Computed values

formula & symmetry & case & method & remark & result \\
\hline
NaLuS2 (sodium lutetium sulfide) & R-3m & - & HSEsol & - & theoretical band gap 3.19 eV \\
ZnO & Pm-3n & neutral O interstitial, 24-atom cell & r2SCAN & - & absorption edge at α = 10 μm⁻¹ 3.358 eV; optical reflectance for 589 nm light 10.72 %; n(589 nm) 1.945; extinction coefficient κ (λ = 589 nm) 0.203; n(193 nm) 1.806; extinction coefficient κ (λ = 193 nm) 0.340 \\
BeCdZn2S4 & Cm & Se substituting for S (site 1 of 8), 1 in 16 & HSE06 & - & theoretical largest eigenvalue gap in the neighborhood of the Fermi level 2.956 eV; theoretical energy gap between occupied and unoccupied states 2.956 eV \\
orthorhombic perovskite SrNbO3 & - & - & LDA & doubtful: it includes the strain energy of another functional's geometry & E_form -3.24 eV atom⁻¹ \\
Pd2SeS & P4_2 & - & r2SCAN & - & E_form -0.42 eV atom⁻¹ \\
MgSc2Se4 (magnesium scandium selenide) & P-42m & - & SevenNet-0 (machine-learned potential) & - & bulk modulus B0 31 GPa \\
Hf4Mn3Ir & Pmmm & - & LDA & doubtful: it includes the strain energy of another functional's geometry & E_form -0.41 eV atom⁻¹ \\
La10In3Sb3 & P-62m & neutral vacant antimony site, 32 atoms per supercell & r2SCAN & - & mean outward NN displacement Δr around the defect -0.010 angstrom; largest host-atom relaxation distance 0.198 angstrom \\
Ga2TeS & - & neutral S vacancy in a sheet, 48-atom cell, from the pure elements & r²SCAN+SOC & doubtful: it includes the strain energy of another functional's geometry & energy of formation 3.69 eV \\
CrRh5 & Cmmm & - & r2SCAN & - & E_form -0.10 eV atom⁻¹ \\
Rb6BiAsS8 & P-43m & - & r2SCAN & doubtful: the cell and its end members may not have kept one structure & energy relative to the composition-weighted average of Rb3BiS4 and Rb3AsS4 in their I-43m forms 2.447 meV atom⁻¹ \\
Zn2Ga3Al3(010) slab & Immm & film 9.9 angstroms in thickness & vdW-DF3-opt2 & doubtful & DOS within ~0.2 eV of EF 0.383 states/eV per atom \\
Y6PtZn5 & Cmmm & - & PBEsol & without LO-TO splitting & highest optical phonon frequency at Γ 183 1/cm \\
Ba4P2O(110) slab & Cmce & film 13.0 angstroms in thickness & HSE06 & - & mean nearest-neighbour (NN) spacing 2.810 angstrom; slab thickness between the outermost nuclei 12.42 angstrom; shortest interatomic distance 2.513 angstrom \\
Sr2Cu4AsSb3 & P-4m2 & neutral Sb-on-Cu antisite (site 2 of 3), 30-atom cell, from the pure elements & PBEsol & - & energy of formation 1.79 eV \\
TaMo4CN4 & P3m1 & neutral tantalum on the molybdenum site (site 1 of 4), 40 atoms per supercell, pure elements as reference & LDA & doubtful: it includes the strain energy of another functional's geometry & energy of formation -1.91 eV \\
CdHg4Se2Te3(100) slab & I-4m2 & film 9.0 angstroms in thickness & r2SCAN & - & ionization potential 5.32 eV \\
BaTiV2O8 & C2/m & - & HSE06 & - & theoretical minimum direct band gap 3.937 eV \\
BaCoSi & P4/nmm & - & HSE06 & doubtful: it includes the strain energy of another functional's geometry & E_form -0.29 eV atom⁻¹ \\
HfTiV2O8 & Pm & - & rSCAN & doubtful: it includes the strain energy of another functional's geometry & E_form -3.06 eV atom⁻¹ \\
Sc3Zr2Co2(001) slab & C2/m & film 14.9 angstroms in thickness & HSE06 & doubtful: it includes the strain energy of another functional's geometry & surface energy γ 1.60 J/m^2 \\
Cs2SiH6(11-20) slab & P-3m1 & film 11.5 angstroms in thickness & PBEsol & - & surface energy γ 0.33 J/m^2 \\
Sc3PtGa5 & P-62m & neutral Pt-on-Sc antisite, 27-atom cell, from the pure elements & MS-PBEl & doubtful: it includes the strain energy of another functional's geometry & energy of formation 2.05 eV \\
CoCu3Al6(11-20) slab & P3m1 & film 4.1 angstroms in thickness & HSE06 & - & DOS within ~0.2 eV of EF 0.387 states/eV per atom \\